The Ru interstitial (Ru_i) in zinc blende aluminum monophosphide (space group F-43m) was studied in HSE06 hybrid DFT (remark: a lower state may be missing; a further charge may be stable; this method missed its lab check), where its highest stable defect charge state equals 2 e.
Within scalar-relativistic MP2, an isolated pair of neutral H and Mo atoms (lowest electronic state found, relative to the separate atoms) (remark: not checked against measurements) is found to have an interatomic potential at 0.07 Å of 5011.1 eV, an interatomic potential at 0.1 Å of 2934.2 eV, an interatomic potential at 0.125 Å of 2036.4 eV, an interatomic potential at 0.15 Å of 1478.0 eV, an interatomic potential at 0.2 Å of 861.1 eV and an interatomic potential at 0.25 Å of 557.2 eV.
A Zn atom (bonded to 4 O; 2.45 Å from the defect) at interstitial H (charge +1; as a hydroxyl; nearest metals Zn at 2.4 Å, Zn at 2.6 Å, Zn at 2.6 Å, Zn at 2.6 Å and Zn at 2.7 Å) in amorphous Ga-Zn-O with Ga:Zn = 1:5 was studied in r2SCAN meta-GGA (remark: such values missed their lab check; a learned potential made the glass), where its ⁶⁷Zn C_Q equals -11.4 MHz and its asymmetry parameter of the nuclear quadrupole interaction equals 0.59.
Within DFT (PBEsol), Hf0.5Zr0.5O2 (polar orthorhombic, Pca2_1) co-doped with Al on 3.12% and Y on 3.12% of cation sites, with charge-compensating vacancies on 1.56% of the O sublattice (stress-free, one quasi-random Hf15Zr15AlYO63 cell, uniform polarization reversal through the tetragonal structure) (remark: not checked against measurements) is found to have a polarisation switching barrier of 39.7 meV per formula unit, a relative energy of the reversed state (initial state = 0, dopants not redistributed) of 10.1 meV per formula unit and a spontaneous polarisation along c, taken as half the switched charge of 48.1 μC/cm².
Within r2SCAN+rVV10, tetrakis(ethylmethylamido)hafnium adsorbed on amorphous Al2O3 with no terminating surface groups (1.11 nm² cell) (remark: crowded by its periodic images; includes a rearrangement of the surface; one patch of a glass that a learned potential made) is found to have a Δμz of the cell on adsorption, with z along the outward normal and positive meaning positive end outward of 1.07 e Å, a ZPVE contribution to the adsorption energy of 0.20 eV and an entropy of adsorption in the harmonic approximation at 250 °C and 1 bar of -316 J/(mol K).
Within r2SCAN+rVV10, the reaction O-H* + TiBr4 → O-TiBr3* + HBr at a full inhibitor layer of (dimethylamino)trimethylsilane (bound by SiMe3(NMe2) + H* → SiC3H9* + C2H7N; 0.7 per nm²) on methyl-terminated amorphous SiO2 with residual OH (2.8 Si-CH3 and 1.4 OH per nm²), a model of SiOCH (1.45 nm² cell) (remark: one patch of a glass that a learned potential made; the slab may have a lower form) is found to have a d(H–Br) of the reacting pair at the TS of 1.60 Å, a d(Ti–O) of the reacting pair at the TS of 1.90 Å, a d(O–H) of the reacting pair at the TS of 1.32 Å and a d(Ti–Br) of the reacting pair at the TS of 3.02 Å.
Within LC-ωPBE-D3(BJ)/SMD//B3LYP-D4 with no outer waters and a literature proton hydration energy, the aqueous equilibrium [Ni(C3H3O4)(H2O)4]⁺ ⇌ [Ni(C3H2O4)(H2O)4] + H⁺ (ligand, in any protonation state: malonate) (remark: the same calculation in ωB97M-V/SMD missed its lab check; the method's mean absolute error on like measurements is 4.1 log units) is found to have a negative base-10 logarithm of the acid dissociation constant at 25 °C of 2.0.
Within r2SCAN+rVV10 on r2SCAN geometries, an extra Mo atom in borosilicate glass with four B to 15 Si (charge +1, mean over cells) (remark: not checked against measurements; the glass is a bond-switching model) is found to have a migration barrier over 10 Å from the lowest-energy site of 0.63 eV.
Within detailed balance with unit sticking on optB88-vdW//rev-vdW-DF2, WOI2/W(110) (remark: the same calculation in rev-vdW-DF2 missed its lab check on binding energies; some starts fell apart, so it may be short-lived) is found to have a log₁₀ of the desorption rate coefficient in s⁻¹ at 200 °C of -44.2, a log₁₀ of the desorption rate coefficient in s⁻¹ at 300 °C of -33.2 and a log₁₀ of the desorption rate coefficient in s⁻¹ at 400 °C of -25.5.
A Ga atom (bonded to 5 O at 1.83 to 2.09 Å) in amorphous In-Ga-O with In:Ga = 2:1 (defect-free, quenched sample 1) was studied in r2SCAN with semicore states (remark: such values missed their lab check; a learned potential made the glass), where its ⁷¹Ga quadrupole coupling C_Q (eQV_zz/h) equals -27.3 MHz.
Within scalar-relativistic r2SCAN, an isolated neutral He–V atom pair (lowest electronic state found, spin-unrestricted) is found to have an expectation value of S² at a separation of 0.05 Å of 8.78, an expectation value of S² at a separation of 0.07 Å of 8.77, an expectation value of S² at a separation of 0.1 Å of 8.76, an expectation value of S² at a separation of 0.125 Å of 8.75, an expectation value of S² at a separation of 0.15 Å of 8.75 and an expectation value of S² at a separation of 0.2 Å of 8.75.
the gas-phase reaction WO2(OiPr)2 → WO2(OH)(OiPr) + propene was studied in PBE0-D3(BJ) (remark: not checked against measurements), where its single-step enthalpy barrier at 298 K equals 208.4 kJ mol⁻¹ and its ΔS‡ (298 K, 1 bar), one step equals 13 J/(mol K).
An Al atom (bonded to 7 Ti at 2.80 to 3.05 Å and 1 Hf at 3.36 Å; in the electrode's outer plane) in a stack of monoclinic HfO2(001) between Ti3AlC(001) electrodes was studied in LAK ΔSCF on r2SCAN geometries (remark: atoms' shifts narrowly missed their lab check; one small model of the interface; the stack's own moments are left out; the frozen core made Al's shifts 12% off in test molecules), where its Al 2p core-level shift (CLS) with respect to the mean line inside the electrode equals 0.13 eV.
A Fe-for-Si substitution (Fe_Si) in alpha-trisilicon tetranitride (on the 6c site with 4 N neighbours at a mean 1.74 Å) was studied in r2SCAN with HSE06 band edges (remark: this method missed its lab check), where its minimum stable charge q_min equals -2 e.
gaseous RhMe (name: methylrhodium) was studied in r2SCAN-D4//ωB97X-D3(BJ) (remark: not checked against measurements; a ground state's spin is unsure), where its vertical ionization potential equals 8.08 eV, its adiabatic ionisation potential (AIP) equals 7.99 eV, its vertical first electron affinity equals 0.90 eV and its adiabatic electron affinity (AEA) equals 0.93 eV.
Within PBE0-D3(BJ)//ωB97X-D3(BJ), the ionizing electron–WF4(OH) collision producing WF4 + OH⁺ + 2e in the gas phase (remark: not checked against measurements) is found to have a thermochemical threshold at 0 K of 16.99 eV.
the aqueous cleavage of the Ge-Ge bond of GeH2(GeH3)-GeH3 (a cluster model of germanium) by water (helped by F⁻) (3 further explicit waters, etchant at 1 mol/L, direct path with no adduct) was studied in ωB97M-V/C-PCM//B3LYP-D4 (remark: this method missed its lab check; ωB97M-V's barriers for Ge and SiGe are far above those from measured etch rates), where its ΔG‡(25 °C, largest rise from reactants or any earlier minimum) equals 153.7 kJ mol⁻¹ and its log10 of the Eyring rate constant per bond (s⁻¹) at 25 °C and 1 M etchant equals -14.1.
Within r2SCAN + Landauer transport, the Σ25 (534)[11-2] symmetric tilt grain boundary in fcc Rh (remark: this method missed its lab check; may not be converged) is found to have a RA product of 0.384 fΩ m², a mean reflection coefficient for electrons of 46.3 % and a G/A (Landauer) of 1.206 ×10¹⁵ S/m².
AlN (aluminium nitride) (space group P63mc) (wurtzite structure, in shear on (11-22) along [-1-123], other stresses relaxed) was studied in RPBE, where its τ_true at shear strain γ = 21% equals 19.3 GPa, its τ_true at shear strain γ = 24.5% equals 19.7 GPa, its τ_true at shear strain γ = 26.2% equals 19.5 GPa and its τ_true at shear strain γ = 28% equals 18.9 GPa.
Within harmonic transition-state theory on RPBE//rev-vdW-DF2, the reaction Ni(dmap)* + H* → Ni* + Hdmap* on Si-terminated NiSi2(111) (Hdmap: 1-dimethylamino-2-propanol, dmap: 1-dimethylamino-2-propoxide) (remark: the saddle is only one stage's, and another may be higher; DFT didn't follow the whole path) is found to have a log10 of the forward rate coefficient in s⁻¹ per surface site at 200 °C, for unit coverages of the reactants of -2.4, a log10 of the forward rate coefficient in s⁻¹ per surface site at 300 °C, for unit coverages of the reactants of 0.7, a log10 of the forward rate coefficient in s⁻¹ per surface site at 400 °C, for unit coverages of the reactants of 2.8 and a common logarithm of the rate constant of the back reaction in s⁻¹ per site, at 300 °C and unit coverages of 9.8.
An In atom (bonded to 6 O; 3.20 Å from the defect) at interstitial H (charge -1; as H on metal; nearest metals Ga at 1.6 Å, In at 2.5 Å, In at 2.8 Å, In at 3.1 Å and Ga at 3.2 Å) in a-InGaZnO4 was studied in r2SCAN meta-GGA (remark: such values missed their lab check, which had only other elements; a learned potential made the glass; usually not the lowest form at this charge), where its nuclear quadrupole interaction constant C_Q(¹¹⁵In) equals -137 MHz and its asymmetry parameter of the nuclear quadrupole interaction equals 0.36.
Within r2SCAN+rVV10, polar orthorhombic (Pca21) ZrO2 with Ga on 3.12% of the cation sites and F on 1.56% of the anion sites (stress-free, one quasi-random Zr31GaO63F cell) (remark: not checked against measurements) is found to have a calculated E_gap (counting any defect levels) of 4.44 eV.
Within r2SCAN-D4//ωB97X-D3(BJ), the reaction C3H8(g) → C2H5(g) + CH3(g) (parent molecule: propane) (remark: not checked against measurements) is found to have a bond dissociation energy D_0 of 3.37 eV.
the aqueous reaction Si(NH2)3(NHSi(OH)3) + H3PO4 → Si(NH2)3(OP(O)(OH)2) + Si(OH)3(NH2) (undissociated molecules at 1 mol/L in pure water, no explicit solvent) was studied in ωB97M-V/SMD//B3LYP-D4 (remark: checked against only a few measurements), where its ΔrG(25 °C) equals -74.1 kJ mol⁻¹ and its reaction energy (electronic, no ZPE or thermal corrections) equals -75.5 kJ mol⁻¹.
W(NtBu)2(NMe2)2 adsorbed on bare Si(100), with buckled dimers (p(2×2)) (coverage 0.42 per nm², intact) was studied in r2SCAN+rVV10 (remark: the gap nearly closes, so it's sensitive to the cell and method; some Bader basins are ill defined), where its q_ads (Bader, net) equals -1.31 e.
the gas-phase DI channel e⁻ + SbO2F → 2e⁻ + SbOF⁺ + O was studied in B2GP-PLYP-D3(BJ)//ωB97X-D3(BJ) (remark: not checked against measurements), where its thermochemical threshold at 0 K equals 12.52 eV.
Within LAK on r2SCAN geometries, an O atom (bonded to 2 In and 2 Ga; 3.54 Å from the defect) at interstitial H (charge -1; as a hydroxyl; nearest metals Ga at 2.4 Å, Zn at 2.5 Å, In at 2.6 Å, Zn at 2.7 Å and Ga at 3.1 Å) in non-crystalline In–Ga–Zn oxide with [In]:[Ga]:[Zn] = 2:1:1 (remark: such values missed their lab check; a learned potential made the glass; metals trap two of the electrons, and in HSE06 such forms are almost never as stable as charge +1; includes a lasting rearrangement of the glass) is found to have a C_Q(¹⁷O) of 2.02 MHz.
Within RPBE//r2SCAN+rVV10, the reaction OH(surface) + 1/2 Cl2(g) → Cl(surface) + 1/2 O2(g) + 1/2 H2(g) on hydroxylated (010) face of beta-Ga2O3, originally bearing 5.8 terminal and 5.8 bridging OH per square nanometer, of which 0.7 per square nanometer are replaced by chlorine (1.37 nm² cell) (remark: not checked against measurements) is found to have a mean reaction energy between zero coverage and this coverage of 0.91 eV.
The O-O pair (O_i–O_i) in monoclinic hafnium(IV) oxide (charge -1, spin 1/2, about C1 symmetry, nucleus: O with 2 O at 2.01 to 2.27 Å and 3 Hf at 2.09 to 2.36 Å, part of the defect and with the most spin) was studied in HSE06 hybrid DFT (remark: this charge is never the stable one), where its integrated p spin density inside the atomic PAW sphere equals 0.492 electrons.
gaseous CuCl(PH3)⁻ (doublet, anion of: chloro(phosphine)copper) was studied in ωB97X-D3(BJ), where its q_Hirshfeld(Cu) equals -0.02 e, its q_Hirshfeld(Cl) equals -0.56 e, its sum of Hirshfeld atomic charges over the phosphine ligand equals -0.42 e, its spin population (Hirshfeld) of the copper atom equals 0.32, its spin population (Hirshfeld) of the chlorine atom equals 0.03 and its Hirshfeld spin population of the coordinated phosphine equals 0.65.
ion-pair production in the gas phase (e + TaCl4(NSi2H6) → TaCl3(NSi2H6)⁺ + Cl⁻ + e) was studied in B2GP-PLYP-D3(BJ)//ωB97X-D3(BJ) (remark: not checked against measurements), where its thermochemical threshold at 0 K equals 6.75 eV.
gaseous CF3CH=CF2⁺ (doublet, cation of: 1,1,3,3,3-pentafluoropropene) was studied in ωB97X-D3(BJ), where its max. Hirshfeld spin on any one F atom equals 0.07, its lowest Hirshfeld spin population on one C atom that bears no H equals 0.03, its highest Hirshfeld spin population on one C atom that bears no H equals 0.22 and its sum of Hirshfeld atomic spin populations over the CH group equals 0.57.